Simulation summary

triclinic Y5GaS9 (P-1, triclinic) | r2SCAN + spin-orbit coupling | r2SCAN+SOC band gap: 2.25 eV
rhombohedral LiErS2 (R-3m, rhombohedral) | r2SCAN | bulk/shear modulus ratio: 1.60 | longitudinal sound velocity v_L: 4.44 km/s | transverse speed of sound: 2.59 km/s | v_m: 2.87 km/s | θ_D: 316 K | minimum lattice contribution to the thermal conductivity: 0.73 W/m·K
monoclinic BiCuSnTe3 (P2_1/m, monoclinic) | r2SCAN+rVV10 (remark: metallic, and in good metals electrons carry most of the heat) | bulk/shear modulus ratio: 2.02 | longitudinal sound velocity v_L: 2.65 km/s | transverse speed of sound: 1.45 km/s | v_m: 1.61 km/s | θ_D: 153 K | minimum lattice contribution to the thermal conductivity: 0.32 W/m·K
tetragonal Ba2ZnGa4Ge3 (P-4m2, tetragonal) | r2SCAN | average Bader charge of Ba: 1.25 e | average Bader charge of Zn: -0.22 e | average Bader charge of Ga: -0.07 e | average Bader charge of Ge: -0.66 e
La3CoAg2 (Cmmm) | r2SCAN | lightness in the CIE L*a*b* color space: 81 | redness (a*): 1 | CIELAB b*: 4 | chroma C*: 4
tetragonal MgWPd6 (P4/mmm, tetragonal) | r2SCAN | W 5d orbital occupancy per atom: 4.7 | barycentre of the filled part of the W 5d band referenced to the Fermi energy: -3.68 eV | Pd 4d orbital occupancy per atom: 9.3 | barycentre of the filled part of the Pd 4d band referenced to the Fermi energy: -3.38 eV
monoclinic Ta2Nb2In (C2/m, monoclinic) | r2SCAN | Im ε_inter at ħω = 0.5 eV: 83 | Im ε_inter at ħω = 0.75 eV: 62 | Im ε_inter at ħω = 1 eV: 49 | Im ε_inter at ħω = 1.25 eV: 36 | Im ε_inter at ħω = 1.5 eV: 30 | Im ε_inter at ħω = 2 eV: 26
orthorhombic Y2Fe2Al (Immm, orthorhombic) | r2SCAN | magnitude of the Al quadrupole coupling constant: 11.0 MHz | highest ν_NQR(Al): 3.25 MHz
Y2NbRu3 (Cmmm) | r2SCAN | calculated bandgap: 0.00 eV
orthorhombic CaTiS3 (Pnma, orthorhombic) | r2SCAN | single-crystal elastic constant C11: 159 GPa | single-crystal elastic constant C12: 45.6 GPa | single-crystal elastic constant C13: 61.3 GPa | single-crystal elastic constant C22: 164 GPa | single-crystal elastic constant C23: 42.4 GPa | single-crystal elastic constant C33: 118 GPa
monoclinic Sr2Ru2P2N (C2/m, monoclinic) | r2SCAN | nearest-neighbour Ru–N distance: 1.91 Å | nearest-neighbour Ru–P distance: 2.33 Å | nearest-neighbour Sr–N distance: 2.73 Å
triclinic PdAu2F6 (P-1, triclinic) | r2SCAN+rVV10 | single-crystal elastic constant C11: 56.8 GPa | single-crystal elastic constant C12: 50.2 GPa | single-crystal elastic constant C13: 50.8 GPa | single-crystal elastic constant C22: 76.3 GPa | single-crystal elastic constant C23: 58.3 GPa | single-crystal elastic constant C33: 89.6 GPa